{"formula": "bare m-HfO2(001) surface", "case": "surface Hf atom (bonded to 4 O, and to Cl of the adsorbate; 0.8 Å below the adsorbate-free surface's top heavy atom) beside reacted Cl2 (split into Cl (on Hf) and Cl (on O)), areal coverage of 0.95 per square nanometer", "xc": "r2SCAN ΔSCF on r2SCAN+rVV10 geometries", "remark": "its lab check passed, but had no case like this; the surface is metastable, as it has a lower form; other products may be lower; less sure for a transition metal in a compound", "Hf 4f7/2 CLS relative to the substrate component [eV]": -0.05, "initial-state Hf 4f7/2 chemical shift referenced to the substrate signal [eV]": -0.26, "Hf 4f7/2 core-level shift from the substrate line (final-state part only) [eV]": 0.21}
{"formula": "Ge(001)-(2×1)-Cl surface", "case": "reaction SiH2(g) + Cl* → SiH2Cl* (insertion in a surface bond) at a surface Sn atom next to Ge, lateral cell area of 2.56 nm²", "xc": "transition-state theory on HSE06-D3(BJ)//r2SCAN+rVV10", "remark": "not checked against measurements; a lower path may exist", "log10 of the surface reaction rate constant in s⁻¹, starting from the adsorbed state, at 300 °C": 10.7, "log10 of the surface reaction rate constant in s⁻¹, starting from the adsorbed state, at 400 °C": 10.9, "log10 of the surface reaction rate constant in s⁻¹, starting from the adsorbed state, at 500 °C": 11.1}
{"formula": "amorphous InGaZnO4 with 6.9 OH per nm²", "case": "band of the symmetric C-H stretch of CH3 bonded to C (2 modes per cell) at the reacting site before the step O-H* + O-SiH2(NEt2)* → (O)2SiH2* + HNEt2 (earlier: SiH2(NEt2)2 binds at O-H and loses NEt2 as HNEt2), 1.2 nm² cell", "xc": "r2SCAN+rVV10", "remark": "not checked against measurements; one small patch, and a learned potential made the glass", "infrared intensity per cell for polarization perpendicular to the surface [km/mol]": 9.6}
{"formula": "H_i near the Al2O3/4H-SiC(0001) interface", "case": "d = 2.4 Å into a-Al2O3, interface 2 (4H-SiC C face, (000-1)), 1O bonded at charge +1, 2Al bonded at charge -1", "xc": "TASK", "remark": "one site in one model; the H stays a proton, with its electrons on the stack's own atoms; its depth differs with its charge; the same calculation in HSE06 missed its lab check", "U_eff (q = 0) [eV]": -5.72}
{"formula": "GeH4 adsorbed on W(110), with half a layer of O in threefold hollows (2×1)", "case": "coverage 0.88 per nm², intact", "xc": "r2SCAN+rVV10", "remark": "at best metastable, as a reacted form is lower in r2SCAN+rVV10", "Bader net charge on the adsorbed molecule or its fragments [e]": 0.05, "ΔΦ [eV]": -0.53}
{"formula": "wurtzite GaN", "sg": "P63mc", "case": "B on Ga's site next to Li on Ga's site, charge -1, spin 1/2, about C1 symmetry, nucleus: Ga with 4 N at 1.94 to 2.00 Å, 3.27 Å from the atom with the most spin", "xc": "r2SCAN on HSE06 geometries", "remark": "the isotropic part lacks core polarization; in a test radical the isotropic part was over 25% off the all-electron value", "⁶⁹Ga isotropic hyperfine coupling [MHz]": -11.9, "axial hyperfine coupling constant b of ⁶⁹Ga (with A∥ = a + 2b) [MHz]": 0.66}
{"formula": "[Ba(C6H4O2)(OH)(H2O)6]- (solvent: water)", "case": "distorted capped square antiprismatic, singlet, ligand bound by 2 phenolic O; ligand, in any protonation state: catecholate", "xc": "B3LYP-D4/C-PCM with no outer waters", "shortest bond length from Ba to the ligand's phenolic O [Å]": 2.704, "longest bond length from Ba to the ligand's phenolic O [Å]": 2.863, "d(Ba–OH) [angstrom]": 2.699, "shortest Ba–O(aqua) bond length [angstrom]": 2.826, "longest Ba–water bond distance [angstrom]": 3.031}
{"formula": "Bi atom inserted into amorphous ZrB2", "case": "atom relaxed after insertion at the largest voids, unweighted mean over sites", "xc": "r²SCAN", "remark": "this method missed its lab check; a learned potential made the glass; some hops end in hardly any well; single hops understate the barrier to diffusion", "lowest single-hop migration barrier [eV]": 3.31, "transition-state solution energy for the easiest hop, relative to bulk bismuth [eV]": 6.41}